DFT results

| Compound | System | Method | Remark | Ga 1s XPS binding energy shift (initial-state approximation) referenced to the mean of all Ga sites in the defect-free film [eV] | Initial-state chemical shift of the Ga 1s XPS binding energy from the same atom's defect-free value [eV] |
|---|---|---|---|---|---|
| amorphous phase of In-Ga-Zn-O with 5:1:3 cation stoichiometry | Ga atom (bonded to 4 O; 3.71 Å from the defect) at an O vacancy holding one H (charge +1; as H on metal; the missing O was bonded to 4 In; nearest metals In at 2.0 Å, In at 2.0 Å, In at 2.3 Å, In at 3.6 Å and In at 3.6 Å) | r2SCAN | not checked against measurements; a learned potential made the glass; without the cell's charged background, about 0.2 eV higher per unit of positive charge; with the core hole its sign may differ | -0.04 | -0.14 |
| amorphous form of InGaZnO4 | Ga atom (bonded to 4 O; 3.53 Å from the defect) at an O vacancy holding one H (charge -1; as H on metal; the missing O was bonded to 3 In; nearest metals In at 1.7 Å, In at 1.8 Å, In at 2.2 Å, Zn at 3.1 Å and In at 3.2 Å) | r2SCAN | not checked against measurements; a learned potential made the glass; it may ionize in a larger cell; metals trap two of the electrons, and in HSE06 such forms are almost never as stable as charge +1; without the cell's charged background, about 0.2 eV higher per unit of positive charge; with the core hole its sign may differ | -0.13 | -0.10 |